Calculated properties

We ran rigid-ion Morse (force field) on Ba₃Ca₄O₇ (space group Immm) and found that its volume per atom is 17 Å³/atom. When Mo₂Si (space group I4/mcm) (+3.6% [100]/[001] shear strain) is calculated with r²SCAN+rVV10, the DOS near EF (about ±0.2 eV) is 0.731 states/eV per atom. When Ti₂Cr (space group Cmcm) (-1.2% axial strain in the [010] direction) is calculated with r²SCAN, the longest Ti bond length in the first coordination shell is 3.079 angstrom and the mean transverse normal strain is 0.384 %. When Mg₆Te₅S (space group Pm) is calculated with GGA-PBEsol, the longitudinal sound speed in the polycrystalline material is 3.873 km s⁻¹, the polycrystalline transverse sound velocity is 1.821 km s⁻¹ and the Debye temperature (elastic) is 193.7 K. We ran WC on KAg₂PSe₄ (space group I4̄2m) and found that its volume per atom is 25 Å³/atom. When HfMo₃N₄ (space group Pm3̄m) is calculated with r²SCAN+D3(BJ), the formation enthalpy is -0.6 eV per atom. We ran AM05 on Cd₆HfO₈ (space group Fm3̄m) and found that its volume per atom is 14 Å³/atom. When BaSr₂Mg (space group P4/mmm) is calculated with OFR2, the DOS near EF (about ±0.2 eV) is 1.358 states/eV per atom and the ⟨vF⟩ is 2.630 10⁵ m/s. We ran HSE06+D3(BJ) on ZrTiTe4 (space group P2/m) (at 1.5 GPa) and found that its DOS near EF (about ±0.2 eV) is 0.239 states/eV per atom. When LiYPtSn (space group F4̄3m) is calculated with WC, the direction-averaged hole mass mh (harmonic mean) is 0.258 m₀. When Zn₂Ge₂P₃Bi (space group C2) is calculated with r²SCAN, the average electron effective mass is 0.08 m₀. We ran GGA-PBEsol on Cu2Co2PtNi (space group P4/mmm) and found that its volume per atom is 12 Å³/atom. We ran PET-OMAD-S (machine-learned potential) on ordered Ba₀.₂₅Sr₀.₇₅S (space group P4/mmm) and found that its volume per atom is 28 Å³/atom. We ran optB86b-vdW on Co2AgAl2 (space group Cm) and found that its magnetic moment per atom is 0.3 Bohr magnetons per atom. We ran r²SCAN on chalcopyrite copper gallium diselenide (+1.6% axial strain along [100] at fixed cross-section) (remark: without LO-TO splitting) and found that its maximum zone-center phonon frequency (no LO-TO splitting) is 239 cm-1. When unstrained CuGaSe2 (chalcopyrite, I-42d) is measured, the highest zone-centre phonon is 273 cm⁻¹ (single crystal, E mode, Raman). When 3R-molybdenum diselenide (space group R3m) (+0.5% axial strain in the [11̄00] direction) is calculated with rVV10, the calculated min. direct gap is 1.352 eV. As measured, unstrained MoSe2 (2H, P63/mmc) has a smallest direct gap of 1.69 eV (single crystal, 77 K, A exciton series limit, E perpendicular to c, exciton absorption series).